formula & space group & case & functional & remark & result \\
\hline
gas-phase dissociation AlH(NMe3) → AlH + NMe3 & - & - & ωB97M-V//ωB97X-D3(BJ) & not checked against measurements & bond dissociation energy at 0 K 0.67 eV \\
the aqueous cleavage of the Ge-O bond of Ge(OH)3-OGe(OH)3 (a cluster model of GeO2) by H2SO4 & - & 3 further explicit waters, etchant at 1 mol/L, its parts already together, associative path & r2SCAN-D4/SMD//B3LYP-D4 & this method missed its lab check & Gibbs energy of the reactant complex relative to the separated reactants (25 °C) 1.7 kJ/mol; Gibbs energy of the first transition state relative to the separated reactants (Ge-O forms and H transfer, 25 °C) 14.7 kJ/mol; Gibbs energy of the first intermediate relative to the separated reactants (adduct, 25 °C) 0.9 kJ/mol; Gibbs energy of the second intermediate relative to the separated reactants (adduct, 25 °C) 25.9 kJ/mol; Gibbs energy of the third intermediate relative to the separated reactants (adduct, 25 °C) 26.7 kJ/mol; Gibbs energy of the product complex relative to the separated reactants (25 °C) 14.7 kJ/mol \\
a-InGaZnO$_{4}$ model prepared by cooling at 3 K/ps & - & O atom (bonded to 1 In and 2 Ga at 1.85 to 2.10 Å), no defects, quench #2 & LAK on r2SCAN geometries & such values missed their lab check; a learned potential made the glass & quadrupole coupling C_Q of ¹⁷O 5.72 MHz \\
the reaction RuF5* → RuF4* + F* on Al-terminated RuAl(100) & - & - & rev-vdW-DF2 & this method puts whole depositions too far uphill & reaction energy (each species adsorbed separately) -1.83 eV \\
tetragonal titanium trialuminide & No. 139 & vacancy-mediated tantalum diffusion, replacing aluminum, with an aluminum-site vacancy as its partner & PBEsol on r2SCAN geometries & not checked against measurements; a lower, disordered structure isn't counted; an upper bound; activation energies built on it missed their lab check & migration barrier (within the (001) plane) 1.33 eV; upper bound on the migration barrier (in all three dimensions) 1.82 eV; top of the highest hop in which the guest moves (above the lowest guest-vacancy pair) 0.87 eV \\
amorphous In-Ga-Zn oxide (In:Ga:Zn = 10:1:1) & - & In atom (bonded to 6 O at 2.12 to 2.39 Å), defect-free, quenched sample 1 & r²SCAN & such values missed their lab check, which had only other elements; a learned potential made the glass & quadrupole coupling C_Q of ¹¹⁵In -196 MHz; field-gradient asymmetry η 0.31 \\
gas-phase dissociative ionization e⁻ + HfEt → Hf⁺ + C2H5 + 2 e⁻ & - & - & PBE0-D3(BJ)//ωB97X-D3(BJ) & not checked against measurements; an atom's spin-orbit lowering may be too small & thermochemical threshold energy at 0 K 9.27 eV \\
Si(100)-(2×1), with one H on each dimer atom & - & reaction Si-H* + MoCl5 → Si-MoCl4* + HCl (ligand exchange on a hydrogen-ended surface), 1.18 nm² cell & rev-vdW-DF2//r2SCAN+rVV10 & not checked against measurements & activation barrier (from the adsorbed state) 0.73 eV; transition-state energy (relative to the separated reactants) 0.03 eV; reverse barrier (from the adsorbed products) 0.44 eV; overall barrier (largest rise from any state to a later one, desorption included) 0.73 eV \\
Fe + As system (two neutral atoms in free space) & - & head-on approach along the lowest potential curve found, at the stated c.m. energy & scalar-relativistic PBE0 & not checked against measurements & distance of closest approach (at 1 eV) 1.741 Å; distance of closest approach (at 3 eV) 1.645 Å; distance of closest approach (at 10 eV) 1.463 Å; distance of closest approach (at 30 eV) 1.253 Å; distance of closest approach (at 100 eV) 1.002 Å; distance of closest approach (at 300 eV) 0.780 Å \\
atomic O adsorbed on bare TiN(111), ending in Ti & - & 1.08 adsorbates per nm² & vdW-DF2 & the same calculation in r2SCAN+rVV10 missed its lab check & adsorption energy (negative if bound) -8.53 eV; adsorption energy (against half a free O2 molecule) -5.84 eV \\
monoclinic zirconium oxide & No. 14 & nearest-neighbor C$_{\mathrm{O}}$–Mg$_{\mathrm{Zr}}$ pair, charge +4, at a 3-fold site of O, C1 symmetry, local vibrational mode: the highest of 3 & HSE06 at r2SCAN's lattice & its lab check passed, but had no case like this & harmonic wavenumber 1665 cm-1 \\
gas-phase dissociative electron attachment e⁻ + RhMeF → RhMe⁻ + F & - & - & PBE0-D3(BJ)//ωB97X-D3(BJ) & not checked against measurements & thermochemical threshold energy at 0 K 2.93 eV \\
gas-phase dissociation AlH(OMe)⁻ → Al(OMe) + H⁻ & - & - & ωB97M-V//ωB97X-D3(BJ) & not checked against measurements & dissociation energy at 0 K 1.73 eV \\
bcc W(110)/Ti-terminated NaCl-type TiN(111) (7 atomic layers)/bcc W(110) stack & - & layers bottom-up, 10:9:10 surface cells, max. strain 1.3%, close-packed directions parallel & RPBE & the same calculation in r2SCAN missed its lab check; an idealized interface & work of adhesion (between the TiN and the upper W) 4.78 J/m² \\
adsorbed SiH$_{2}$CH$_{3}$ on Ni(111) & - & - & r2SCAN+rVV10//rev-vdW-DF2 & the same calculation in rev-vdW-DF2 missed its lab check & formation energy (against CH4(g), SiH4(g) and H2(g)) -1.77 eV \\
dried a-SiO$_{2}$ substrate with strained Si exposed at the surface and free OH at 1.4 groups/nm² & - & reaction O-H* + GeCl4 → O-GeCl3* + HCl, in-plane cell area 1.45 nm², pressure of the gas 10 Pa & transition-state theory on rev-vdW-DF2//r2SCAN+rVV10 & this method missed its lab check on sticking probabilities; one patch of a glass that a learned potential made; the slab has a lower form & log10 of the net rate per site in s⁻¹, ignoring competing reactions (150 °C) -7.2; log10 of the net rate per site in s⁻¹, ignoring competing reactions (250 °C) -5.9; log10 of the net rate per site in s⁻¹, ignoring competing reactions (350 °C) -5.0; log10 of the net rate per site in s⁻¹, ignoring competing reactions (450 °C) -4.4 \\